Simulation summary

We ran r²SCAN on Zr4MoGe3 [P-31m] and found that its energy of formation is -0.79 eV/atom.
We ran r2SCAN+rVV10 on indium tin selenide (In2SnSe3) [P3m1, trigonal] and found that its energy of formation is -0.55 eV/atom.
We ran r²SCAN on HfTi3Ir4GeSb3 [P-4m2] and found that its energy of formation is -0.89 eV/atom.
When calcium aluminum oxide (Ca2Al3O6) [I-43m, cubic] is calculated with HSEsol, the energy of formation is -3.08 eV/atom.